Calculated properties

| compound | system | theory | remark | result |
|---|---|---|---|---|
| Ir(CO)3(ads) → Ir(CO)2(ads) + CO(ads) on IrSi(011) with Si termination, axes b < a < c | - | RPBE//rev-vdW-DF2 | - | energy barrier for the surface reaction from the adsorbed initial state 0.50 eV |
| the reaction SiI4* → SiI3* + I* on Si-terminated NbSi2(10-12) | - | r2SCAN+rVV10//rev-vdW-DF2 | the same calculation in rev-vdW-DF2 missed its lab check; it probably has a faster way to split | energy barrier for the surface reaction from the adsorbed initial state 0.32 eV; transition-state energy relative to the gas-phase reactant -0.54 eV |
| splitting of Al(CH3)3Br* into co-products Al(CH3)2Br* and CH3* on the (110) face of molybdenum | - | rev-vdW-DF2 | this method missed its lab check; an adsorbate has partly split; a pose with a barely broken bond is lower; the path may rise further; only an estimate, as no saddle converged; a reactant or product has no intact minimum; further bonds break past the saddle | energy barrier for the surface reaction from the adsorbed initial state 0.17 eV |
| dissociation of adsorbed SiN into adsorbed N and Si on the Co/Si-terminated CoSi(100) surface | - | r2SCAN+rVV10//rev-vdW-DF2 | the same calculation in rev-vdW-DF2 missed its lab check; the saddle has no imaginary mode on a rigid slab; the slab's lower magnetic state isn't used | energy barrier for the surface reaction from the adsorbed initial state 0.97 eV |
| *CH3CH2CH2C → *CH3CH2CHC + *H over Rh(111) | - | optB88-vdW//rev-vdW-DF2 | the same calculation in rev-vdW-DF2 missed its lab check | energy barrier for the surface reaction from the adsorbed initial state 0.80 eV |
| the reaction CpH* → (Cp)* + H* on Al/Ir-terminated IrAl(110) | - | r2SCAN+rVV10//rev-vdW-DF2 | the same calculation in rev-vdW-DF2 missed its lab check | energy barrier for the surface reaction from the adsorbed initial state 1.06 eV; transition-state energy relative to the gas-phase reactant -1.39 eV |
| reaction CH2C* → CH2* + C* on N-terminated ε-TaN(10-11) | - | optB88-vdW//rev-vdW-DF2 | the same calculation in rev-vdW-DF2 missed its lab check | energy barrier for the surface reaction from the adsorbed initial state 1.96 eV |
| the reaction cyclo[CH2CHCHCHCHCHCHCH]* → cyclo[CCHCH2CHCHCHCHCH]* + H* on Cu(111) | - | RPBE//rev-vdW-DF2 | - | energy barrier for the surface reaction from the adsorbed initial state 1.61 eV |
| reaction Ru(tmm)* → Ru* + tmm* on Ru/Si-terminated CsCl-type RuSi(110) | tmm: trimethylenemethane | optB88-vdW//rev-vdW-DF2 | the same calculation in rev-vdW-DF2 missed its lab check | energy barrier for the surface reaction from the adsorbed initial state 1.75 eV |
| the reaction SiH3Cl* → SiH2Cl* + H* on Si-terminated C54-TiSi2(111) precovered with 10.3 Cl per nm² | 1.36 nm² cell | r2SCAN+rVV10//rev-vdW-DF2 | the same calculation in rev-vdW-DF2 missed its lab check on clean surfaces' barriers; the surface itself rearranges; the layer rearranges into a lower form than its reference; the layer has a lower arrangement that the search missed; counts from the reactant's rearranged layer; the top may be too high, as its layer is in a higher form than the reactant's; may include a further rebuilding of the surface | energy barrier for the surface reaction from the adsorbed initial state 1.46 eV |
| the reaction CH2CH* → CH2C* + H* on Si-terminated ZrSi2(021) (axes c < a < b) | - | r2SCAN+rVV10//rev-vdW-DF2 | the same calculation in rev-vdW-DF2 missed its lab check | energy barrier for the surface reaction from the adsorbed initial state 0.99 eV |
| the reaction RhCl* → Rh* + Cl* on Al/Rh-terminated RhAl(110) | - | optB88-vdW//rev-vdW-DF2 | the same calculation in rev-vdW-DF2 missed its lab check | energy barrier for the surface reaction from the adsorbed initial state 0.10 eV |
| H-elimination step cyclo[C(CCH3)CCHCHCH]* → cyclo[C(CCH3)CCCHCH]* + H* on a NiSi(111) slab with Ni/Si termination | - | RPBE//rev-vdW-DF2 | - | energy barrier for the surface reaction from the adsorbed initial state 0.88 eV |
| SiFI3(ads) → SiI3(ads) + F(ads) on Si-terminated CoSi2(111) | - | r2SCAN+rVV10//rev-vdW-DF2 | the same calculation in rev-vdW-DF2 missed its lab check; a lower path, on which other bonds change too, may exist; only an estimate, as no saddle converged; further bonds break past the saddle | energy barrier for the surface reaction from the adsorbed initial state 1.32 eV; transition-state energy relative to the gas-phase reactant 0.66 eV |
| the reaction NO* → N* + O* on Si-terminated tetragonal MoSi2(112) | - | r2SCAN+rVV10//rev-vdW-DF2 | the same calculation in rev-vdW-DF2 missed its lab check; the surface itself rearranges | energy barrier for the surface reaction from the adsorbed initial state 0.19 eV |
| Al(C2H5)Cl* -> Al(C2H5)* + Cl* on γ-TiAl(110) with Al termination | - | optB88-vdW//rev-vdW-DF2 | the same calculation in rev-vdW-DF2 missed its lab check | energy barrier for the surface reaction from the adsorbed initial state 0.16 eV |
| the reaction W((CH3)3CN)2(N(CH3)2)* → W((CH3)3CN)(N(CH3)2)* + (CH3)3CN* on W(110) | - | rev-vdW-DF2 | this method missed its lab check | energy barrier for the surface reaction from the adsorbed initial state 1.01 eV |
| the reaction Ru(EtCp)* → Ru(cyclo[C(CH2CH3)CCHCHCH])* + H* on Ru(10-15) | - | optB88-vdW//rev-vdW-DF2 | the same calculation in rev-vdW-DF2 missed its lab check; the barrier may be far too high, as the path may not begin at the reactant's lowest pose | energy barrier for the surface reaction from the adsorbed initial state 1.11 eV |
| Al(C2H5)Cl2(ads) → Al(C2H5)Cl(ads) + Cl(ads) on Al-terminated Al3Ta(110) | - | RPBE//rev-vdW-DF2 | - | energy barrier for the surface reaction from the adsorbed initial state 0.37 eV; transition-state energy relative to the gas-phase reactant -0.71 eV |
| the reaction C2H2* → 2 CH* on Si-terminated tetragonal WSi2(112) | - | r2SCAN+rVV10//rev-vdW-DF2 | the same calculation in rev-vdW-DF2 missed its lab check; the surface itself rearranges | energy barrier for the surface reaction from the adsorbed initial state 1.05 eV; transition-state energy relative to the gas-phase reactant -1.51 eV |
| the reaction COOH* → CO* + OH* on Co(0001) | - | r2SCAN+rVV10//rev-vdW-DF2 | the same calculation in rev-vdW-DF2 missed its lab check; the saddle is mainly another motion than the bond's breaking | energy barrier for the surface reaction from the adsorbed initial state 0.45 eV |
| reaction Ni(CH3N(CH2)CH2CH(CH3)O)(dmap)* → Ni(dmap)* + CH3N(CH2)CH2CH(CH3)O* on Ni-terminated δ-Ni2Si(100) (axes b < a < c) | dmap: 1-dimethylamino-2-propoxide | rev-vdW-DF2 | this method missed its lab check; the saddle has no imaginary mode on a rigid slab | energy barrier for the surface reaction from the adsorbed initial state 0.75 eV |
| SiHN(CH3)2(ads) → SiN(CH3)2(ads) + H(ads) on Si-terminated TaSi2(10-12) | - | r2SCAN+rVV10//rev-vdW-DF2 | the same calculation in rev-vdW-DF2 missed its lab check | energy barrier for the surface reaction from the adsorbed initial state 0.21 eV |
| the reaction SiO* → O* + Si* on Si-terminated NiSi2(111) | - | RPBE//rev-vdW-DF2 | - | energy barrier for the surface reaction from the adsorbed initial state 1.56 eV; transition-state energy relative to the gas-phase reactant -0.56 eV |